We ran PBEsol on r²SCAN geometries on dissolved Ir in Al3Sc (space group Pm-3m) (rich limits set by the pure elements or spontaneous vacancies, ignoring other compounds) (remark: the same calculation in r2SCAN missed its lab check) and found that its equilibrium activation energy of diffusion by Al vacancies, from its most stable site (Al-rich) is 3.57 eV and its equilibrium activation energy of diffusion by Al vacancies, from its most stable site (Sc-rich) is 2.94 eV.

When Cu solute in Al3Ti (space group I4/mmm, tetragonal) (Δμi ≤ 0 and vacancy E_f ≥ 0 as the only bounds on the rich limits, no limits from other compounds) is calculated with optB86b-vdW on r²SCAN geometries (remark: the same calculation in r2SCAN missed its lab check; this route is in doubt), the equilibrium activation energy of diffusion by Al vacancies, from its most stable site (Ti-rich) is 2.91 eV and the equilibrium activation energy of diffusion by Al vacancies, from its most stable site (Al-rich) is 3.80 eV.

We ran RPBE on r²SCAN geometries on Ru solute in AlNi (space group Pm-3m, cubic) (Δμi ≤ 0 and vacancy E_f ≥ 0 as the only bounds on the rich limits, no limits from other compounds) (remark: the same calculation in r2SCAN missed its lab check; this route is in doubt) and found that its equilibrium activation energy of diffusion by Al vacancies, from its most stable site (Ni-rich) is 3.14 eV and its equilibrium activation energy of diffusion by Al vacancies, from its most stable site (Al-rich) is 6.26 eV.